formula & system & method & remark & energy of the transition state relative to the neutral passivated site alone and H2O in the gas [eV] & energy of the final state relative to the neutral passivated site alone and H2O in the gas [eV] \\
\hline
Si dangling bond with two C back-bonds and one N back-bond near the nitridated SiO$_2$/4H-SiC(11$\bar{2}$0) interface & 0.6 Å into the 4H-SiC from interface 1, total charge 0, reaction: Si-F + H2O → Si-OH + HF & RPBE & one path at one site in one model; an end point may not be fully relaxed; not checked against measurements & 2.28 & 1.92 \\